Calculated properties

When B at the C site with added H near the interface between SiO2 and 4H-SiC(11-20) (2.2 Å into the 4H-SiC from interface 1) is calculated with HISS (remark: one site in one model; the same calculation in HSE06 missed its lab check), the transition level above valence band of 4H-SiC (0/-1) is 3.54 eV.